First-principles data

CuMn2Fe3P6O24 in P1 / r2SCAN+U / formation energy: -2.09 eV per atom
MnLaBaN4 in P2_1/m / DFT-r2SCAN / formation energy: -0.92 eV per atom
TiAl in Pnma / DFT-r2SCAN / formation energy: -0.42 eV per atom [measured: TiAl (P4/mmm): formation enthalpy -17.4 kcal/mol (298 K)]
ThTl2Se3 in C2/m / r2SCAN+rVV10 / formation energy: -1.26 eV per atom
BaAu2Sn in R-3m / DFT-r2SCAN / formation energy: -0.61 eV per atom
Ga2RhBa2 in C2/m / DFT-r2SCAN / formation energy: -0.50 eV per atom
AlTa6Sb in Pm-3 / DFT-r2SCAN / formation energy: -0.16 eV per atom
Sr2LaUO6 in P21/c / r2SCAN+U / formation energy: -3.54 eV per atom
Na2CuMgCl5 in Cmc21 / DFT-r2SCAN / formation energy: -1.75 eV per atom
ZnAuCa2 in Amm2 / DFT-r2SCAN / formation energy: -0.56 eV per atom
PtCuTlCl6 in P312 / r2SCAN+rVV10 / formation energy: -0.78 eV per atom
Ni7Si3 in C2/m / DFT-r2SCAN / formation energy: -0.46 eV per atom
Sn2CuV in P4/nmm / DFT-r2SCAN / formation energy: 0.11 eV per atom
ReAgLi2Cl8 in P2/m / r2SCAN+rVV10 / formation energy: -1.23 eV per atom
Al4PbO7 in Pmn2_1 / DFT-r2SCAN / formation energy: -2.91 eV per atom
C7H6Cl4N2O2 in Cc / r2SCAN+rVV10 / formation energy: -0.34 eV per atom